Calculated properties

Compound	Space group	Case	lab value	Functional	Remark	Calculated band gap [eV]
Cl5CoFSn	P1, #1	-	-	HSEsol	-	3.43
Cs2Pb2Se4Sr	C2/m, #12	-	-	LDA	-	1.04
B2BaHfO6	R-3, #148	-	-	DSH	-	8.61
CuNbO3	R-3, #148	on the lattice of CuVO3	unstrained CuNbO3 (C2/m): band gap = 2.0 eV (approximate value)	HSE	-	2.21
Br4H2KTl	I422, #97	-	-	HSE	-	4.66
Au2InTa2	I4/mmm, #139	on the lattice of Ta2Rh2In	-	r²SCAN+SOC	-	0.00
TlTaF6	R-3m	-	-	GGA-PBEsol	-	5.25
Br2O2SSr4	C2/m, #12	-	-	r²SCAN	-	2.94
ordered Ba0.5Ca0.5	Pm-3m, #221	-	-	GGA-PBEsol	-	0.00
LaO (lanthanum monoxide)	Fm-3m, #225	-	band gap = 0 eV (NaCl type, metallic, no gap)	HSEsol	-	0.00
TaMoN	P4/nmm	-	-	GGA-PBEsol	-	0.00
ordered In0.4Al0.6As0.6P0.4	R3m, #160	+1% biaxial strain in the (0001) plane, other dimensions held	-	GGA-PBEsol	-	1.18
BaPtSeO6	P312	on the lattice of BaPtTeO6	-	r²SCAN+D3(BJ)	-	2.11
ClFeLiO6	P312, #149	-	-	PBE0	-	3.52
ordered LuSi0.25Ge0.75S	I-42m, #121	-	-	optB86b-vdW	-	0.00
B2NP	Pmn21	at 12 GPa	-	r²SCAN	-	0.43
CMoNTi	P-6, #174	on the lattice of ZrMoCN	-	optB88-vdW	-	0.00
Nb2O3S	Pm, #6	-	-	TM	-	0.00
MoPd2	Immm, #71	on the lattice of TiPd2	-	SCAN+rVV10	-	0.00
ordered Mg0.5Zn0.5O	P4/mmm, #123	-	Mg0.5Zn0.5O (alloy): band gap = 4.5 eV (film)	HSE	-	3.33
Cu7Te	Fm-3m, #225	-	-	LDA	-	0.00
Hf4PtPd	P4/mmm	-2.4% uniaxial strain along [001]	-	HSE	-	0.00
GeH3Cl (chlorogermane)	Cmc21, #36	at 4.5 GPa	-	GW (G0W0@HSE06)	-	7.40
Co3HfIn3Zn3Zr2	Imm2, #44	+0.5% biaxial strain in the (001) plane	-	HSEsol	doubtful: the gap is so narrow that the bands may be crossed or inverted	0.14
Hf2Ru3Zr	P4/mmm, #123	on the lattice of ZrTi2Ru3	-	WC	-	0.00
Mg4PbSe3Te2	Cm, #8	-	-	GW (G0W0@PBEsol)	-	2.71
BSe (boron monoselenide)	R-3m, #166	-	-	HSE06+D3	-	2.83
AuInNiPd	Pmmm, #47	-	-	TPSS	-	0.00
NbRh3Al2	P4/mmm	-	-	HSE	-	0.00
NbCo4Al	F-43m	-1.5% uniaxial strain along [001]	-	WC	-	0.00
ordered ZnS0.5Se0.5	R3m, #160	-	-	HSE	-	2.64
layered lithium cobalt oxide	R-3m, #166	+2.4% uniaxial strain along [1-100]	-	SCAN+rVV10	-	2.21